Q: What does r2SCAN with HSE06 band edges give for interstitial B in InAl3P4 (P-43m) (an ordered alloy) (remark: a lower state may be missing; an unsure finite-size correction; a charge may not be stable; the host's gap may be too narrow)?
A: The transition level above valence band (+3/+2) is 0.41 eV and the transition level below conduction band (+3/+2) is 1.99 eV.

Q: What does optB88-vdW//rev-vdW-DF2 give for Al(C2H5)3 adsorbed on Al-terminated γ-TiAl(110) precovered with 17.5 Al per nm² (A = 1.37 nm²) (remark: the same calculation in rev-vdW-DF2 missed its lab check on clean surfaces)?
A: The adsorption energy (negative if bound) is -1.17 eV.

Task: estimate the LAK on r2SCAN geometries result for an O atom (bonded to 3 In and 1 Ga; 3.06 Å from the defect) at interstitial H (charge -1; as H on metal; nearest metals Ga at 1.7 Å, In at 1.9 Å, Ga at 3.1 Å, Ga at 3.2 Å and In at 3.2 Å) in amorphous In-Ga-O with In:Ga = 1:2 (remark: such values missed their lab check; a learned potential made the glass; usually not the lowest form at this charge; includes a lasting rearrangement of the glass).
Answer: quadrupole coupling C_Q of ¹⁷O -1.02 MHz

Q: What does RPBE//rev-vdW-DF2 give for the AlH(CH₃)₂ adsorbate on the CoAl(110) slab with mixed Al–Co termination and a pre-existing adlayer of 3.3 CH₂CHCH₂ units per nm² (A = 0.91 nm²) (remark: the same calculation in rev-vdW-DF2 missed its lab check on clean surfaces; an adsorbed state may be short-lived; it may split as it lands)?
A: The change in adsorption energy from the clean surface (positive if weaker) is 0.66 eV.

Q: What does r2SCAN with half a core hole give for an O atom (neighbours In at 2.00 Å (which has 4 O), In at 2.03 Å (5 O), In at 2.19 Å (5 O); 3.04 Å from the defect) at an O vacancy (charge +2; the missing O was bonded to 1 In and 2 Zn; nearest metals In at 2.4 Å, Zn at 2.4 Å, Zn at 2.7 Å, In at 3.6 Å and In at 3.7 Å) in amorphous In-Zn-O with In:Zn = 5:1 (spectrum broadened by 1 eV, photon energies calibrated using the experimental ZnO peak) (remark: not checked against measurements; a learned potential made the glass)?
A: The peak cross-section of the O K-edge absorption (1st of 4 peaks) is 0.91 Mb, the peak cross-section of the O K-edge absorption (2nd of 4 peaks) is 0.68 Mb, the peak cross-section of the O K-edge absorption (3rd of 4 peaks) is 0.65 Mb and the peak cross-section of the O K-edge absorption (4th of 4 peaks) is 0.46 Mb.

Task: estimate the HISS result for interstitial H near the interface of HfO2/SiO2 on Si(001) (model 2) (0.6 Å into the Si from interface 4, the lower (001) face of Si against SiO2, bonded to 1 O at charge +1, bonded to 1 Hf + 1 Si at charge -1) (remark: one site in one model; shallow levels aren't counted; its depth differs with its charge).
Answer: stable charge with the Fermi level at the VBM of Si 1 e and stable charge with the Fermi level at the CBM of Si -1 e

Task: estimate the r2SCAN meta-GGA result for diffusion of the pair of substitutional Cl and a vacancy on Ir sites along the Σ5 (310)[001] symmetric tilt grain boundary in CsCl-type IrAl (remark: not checked against measurements; a path might leave an antisite behind; a lower path may exist).
Answer: migration barrier (along [1-30]) 5.48 eV, migration barrier in the easiest direction minus the bulk's -1.84 eV and migration barrier in the easiest direction minus the bulk's, plus the segregation energy -3.39 eV

Q: What does G0W0@ωB97X-D3(BJ)//ωB97X-D3(BJ) give for gaseous MoCl(CO)2 (name: dicarbonylchloromolybdenum) (remark: not checked against measurements; a ground state's spin is unsure)?
A: The binding energy of occupied level 13 (counted from the highest, with levels of like energy grouped) is 19.5 eV, the binding energy of occupied level 14 (counted from the highest, with levels of like energy grouped) is 24.0 eV and the binding energy of occupied level 15 (counted from the highest, with levels of like energy grouped) is 35.1 eV.

Task: estimate the r2SCAN meta-GGA result for a Zn atom (bonded to 4 O; 3.51 Å from the defect) at an O vacancy with two H 4.1 and 4.2 Å away (charge 0; as two H on metals; the missing O was bonded to 4 In; the metals nearest to the vacant site are In at 2.3 Å, In at 2.6 Å, In at 2.6 Å, In at 2.8 Å and Zn at 3.0 Å) in amorphous In-Zn-O with In:Zn = 1:2 (remark: such values missed their lab check; a learned potential made the glass).
Answer: quadrupole coupling C_Q of ⁶⁷Zn 32.3 MHz and field-gradient asymmetry η 0.58

Q: What does LDA on r2SCAN+rVV10 geometries give for a short-circuited TiN(111)/Hf₀.₅Zr₀.₅O₂(001)/TiN(111) capacitor with a polar Pca2_1 film and N-terminated electrodes (abrupt-interface monodomain model, ordered alloy 8 cation planes thick, TiN (rock salt) epitaxially strained to the film, P vs. cubic fluorite, added O coverage of 1/2 per outermost cation at the upper interface, P toward the upper interface) (remark: not checked against measurements; an electrode reconstructed; an electrode reconstructed in the reference capacitor)?
A: The shift of the top interface's electron barrier from the stoichiometric interface's is -1.49 eV.

Q: What does r2SCAN meta-GGA give for a V_O–F complex near the m-HfO₂(001)/a-SiO₂ interface (defect depth 5.9 Å from interface 1, host m-HfO₂) (remark: one site in one model; one charge is only metastable; the same calculation in HSE06 missed its lab check)?
A: The transition level above valence band of monoclinic HfO2 (+1/0) is 4.59 eV and the transition level above valence band of monoclinic HfO2 (0/-1) is 4.72 eV.

Task: estimate the r2SCAN with a full core hole result for an O atom (neighbours Ga at 1.80 Å (which has 5 O), In at 2.03 Å (6 O), In at 2.11 Å (6 O); 3.92 Å from the defect) at an O vacancy (charge 0; the missing O was bonded to 1 In, 1 Ga and 2 Zn; nearest metals Ga at 1.3 Å, Zn at 1.8 Å, Zn at 1.9 Å, In at 2.4 Å and In at 3.3 Å) in a-InGaZnO (In:Ga:Zn = 2:3:1) (spectrum broadened by 1 eV, photon energies calibrated using the experimental ZnO peak) (remark: such values missed their lab check; a learned potential made the glass).
Answer: onset of the O K-edge absorption (where the cross-section reaches 0.25 Mb) 532.28 eV, centroid of the O K-edge absorption (over 528 to 548 eV) 538.91 eV, peak energy of the O K-edge absorption (1st of 3 peaks) 533.6 eV, peak energy of the O K-edge absorption (2nd of 3 peaks) 538.0 eV and peak energy of the O K-edge absorption (3rd of 3 peaks) 545.8 eV

Q: What does optB88-vdW//rev-vdW-DF2 give for the elementary step CH₃OH* → CH₂OH* + H* on Ru(0001) precovered with 1.3 cyclopentadienyl groups per nm² (A = 1.59 nm²) (remark: not checked against measurements)?
A: The reaction energy (each species adsorbed separately) is -0.11 eV.

Task: estimate the r2SCAN-D4//ωB97X-D3(BJ) result for the product complex of the gas-phase protolysis Sc(Me-amd)3 + CH3OH → Sc(Me-amd)2(CH3O) + HMe-amd (singlet; HMe-amd: N,N'-dimethylacetamidine, Me-amd: N,N'-dimethylacetamidinate) (remark: not checked against measurements).
Answer: enthalpy at 298 K relative to the separated reactants -92.9 kJ/mol

Task: estimate the result of a mean-field microkinetic model on r2SCAN+rVV10//rev-vdW-DF2 (worse than guessing on published processes) for the NiCp2/purge/Al(C₂H₅)₃/purge sequence for thermal Ni₂Al₃ ALD on Ni₂Al₃(101̄1) with Al termination (doses: 10 Pa for 2 s then 100 Pa for 10 s, with 5 s purges) (remark: this model missed its lab check; the model has no sink for the precursor's carbon, so any that stays limits growth; no growth of Ni2Al3, with solid C favoured; that may be false, as this functional puts deposition too far uphill; the co-reactant alone keeps depositing its own metal; not yet steady).
Answer: net Al growth per cycle (300 °C) 0.17 atoms/nm² and net Ni growth per cycle (300 °C) 0.00 atoms/nm²

Q: What does GGA-PBEsol give for the band of the bend of OH bonded to Ga (the lower in wavenumber of 2 such; one mode per cell) at the reacting site before the step O-H* + AlMe3 → O-AlMe2* + CH4 on amorphous InGaZnO4 with 6.9 OH per nm² (1.2 nm² cell) (remark: not checked against measurements; one small patch, and a learned potential made the glass; rough, from few k-points)?
A: The infrared intensity (per cell, summed over both in-plane directions) is 87 km/mol.

Q: What does HSE06 on r2SCAN geometries give for an O atom (neighbours Ga at 1.87 Å (which has 4 O), Zn at 1.98 Å (4 O), In at 2.12 Å (4 O), Zn at 2.20 Å (5 O); 3.85 Å from the defect) at an O vacancy holding one H (charge 0; as H on metal; the missing O was bonded to 2 In and 2 Zn; nearest metals In at 2.0 Å, Zn at 2.1 Å, In at 2.2 Å, Zn at 2.2 Å and Zn at 3.5 Å) in a-InGaZnO (In:Ga:Zn = 1:1:2) (remark: not checked against measurements; a learned potential made the glass; this form is never the stable one in HSE06)?
A: The isotropic ¹⁷O hyperfine coupling is -61.6 MHz, the principal ¹⁷O hyperfine value (smallest in size) is -50.9 MHz, the principal ¹⁷O hyperfine value (middle in size) is -51.1 MHz and the principal ¹⁷O hyperfine value (largest in size) is -83.0 MHz.

Task: estimate the harmonic transition-state theory on r2SCAN+rVV10//rev-vdW-DF2 result for the reaction SiH3N(CH3)2* → N(CH3)2* + SiH3* on Si-terminated PtSi(011) (axes b < a < c) precovered with 3.8 PF3 per nm² (A = 1.58 nm²) (remark: the same calculation in rev-vdW-DF2 missed its lab check on clean surfaces' barriers; the layer rearranges into a lower form than its reference; the barrier may be far too high, as the path may not begin at the reactant's lowest pose; counts from the reactant's rearranged layer; the top may be too high, as its layer is in a higher form than the reactant's; may be too fast, as any rise to the separated fragments isn't counted).
Answer: log10 of the forward rate constant in s⁻¹ (200 °C) 1.6, log10 of the forward rate constant in s⁻¹ (300 °C) 3.5 and log10 of the forward rate constant in s⁻¹ (400 °C) 4.9

Task: estimate the ωB97M-V//ωB97X-D3(BJ) result for gaseous BMe3(SMe2) (name: (dimethyl sulfide)trimethylboron).
Answer: S 3p share of the orbital emptied by vertical ionization 55 %, C 2p share of the orbital emptied by vertical ionization 23 %, H 1s share of the orbital emptied by vertical ionization 13 %, B 2p share of the orbital emptied by vertical ionization 6 % and root-mean-square radius of the orbital emptied by vertical ionization 2.0 Å

Q: What does LAK ΔSCF on r2SCAN geometries give for a Ga atom (with a share of the trapped electrons; neighbours O at 1.90, 1.93 and 1.98 Å; nearest metal Zn at 2.46 Å; 1.5 Å from the defect) at an O vacancy (charge 0; the missing O was bonded to 1 Ga and 2 Zn; nearest metals Ga at 1.5 Å, Zn at 1.5 Å, Zn at 1.9 Å, Ga at 3.0 Å and Zn at 3.3 Å) in amorphous Ga-Zn-O with Ga:Zn = 1:2 (remark: not checked against measurements; a learned potential made the glass)?
A: The core-level Ga 2p binding-energy shift (relative to its element's mean in the defect-free film) is -0.44 eV.

Q: What does optB88-vdW on rev-vdW-DF2 geometries give for an ordered monolayer of the thiol C8H18S (R-SH → RS* + H*, R = octyl, H* on a surface anion) on adsorbate-free rutile-type GeO₂(110) (coverage 4.2 molecules nm⁻², 3 per surface cell) (remark: this kind of calculation missed its lab check; sensitive to the slab's thickness; such changes were mostly too negative; not every molecule is bonded to the surface; protons moved, so the layer isn't quite the equation's product)?
A: The change in work function on coating (the step in the vacuum level, with no band bending) is -1.74 eV.

Task: estimate the HSE06 hybrid DFT result for interstitial H in zinc-blende CdTe (F-43m) (net spin 1 μB at charge 0 and 0 μB at charge -1) (remark: one charge is never the lowest (negative U); one vibration describes it poorly; such barriers missed their lab check, and real ones can be far lower).
Answer: classical capture barrier from the configuration-coordinate curves (electron capture at charge 0) 0.64 eV

Task: estimate the PBEsol on HSE06 geometries result for La on Hf's site in HfO2 (Pca21) (charge 0, spin 1/2, about C1 symmetry, nucleus: Hf with 7 O at 2.04 to 2.25 Å, 3.13 Å from the atom with the most spin) (remark: a lower, rearranged state exists; the electron may be partly the host's own).
Answer: net spin on the atom (in its Voronoi cell) -0.004 electrons

Task: estimate the r2SCAN+rVV10//rev-vdW-DF2 result for CH₃CHI adsorbed at Ir(111) with 2.5 nm⁻² of pre-adsorbed Me-amd (1.61 nm² cell, Me-amd: N,N'-dimethylacetamidinate) (remark: the same calculation in rev-vdW-DF2 missed its lab check on clean surfaces).
Answer: formation energy (against CH4(g), HI(g) and H2(g)) 0.52 eV